We ran r²SCAN+rVV10 on alpha-LiBNH5 and found that its m_h* (DOS) is 7.7 m_0, its 300 K effective density of valence-band states N_V is 5.4e+20 cm^-3 and its E(VB) − E(VB−1) is 0.00 eV.

We ran r²SCAN+rVV10 on CuCrTe4 (C2/m) and found that its plasma frequency ω_p is 2.87 eV, its √⟨v_F²⟩ is 5.87 ×10⁵ m/s, its ρ_0 × λ is 37.5 ×10⁻¹⁶ Ω m², its lowest Drude plasma frequency is 1.63 eV, its largest principal value of ω_p is 3.40 eV and its ρ × λ (best axis) is 28.0 ×10⁻¹⁶ Ω m².

We ran r²SCAN on Ga9 Mg1 Sc2 (#123) and found that its per-atom electron population of the occupied Sc(3d) states is 2.1, its occupied Sc 3d band center relative to the Fermi level is -2.34 eV, its per-atom electron population of the occupied Ga(4s) states is 1.2, its occupied Ga 4s band center relative to the Fermi level is -6.24 eV, its per-atom electron population of the occupied Ga(4p) states is 2.1 and its occupied Ga 4p band center relative to the Fermi level is -3.96 eV.

We ran r²SCAN on Cu3 La1 Zn1 (#107) and found that its bulk resistivity times mean free path along the axis where the product is largest is 19.4 ×10⁻¹⁶ Ω m².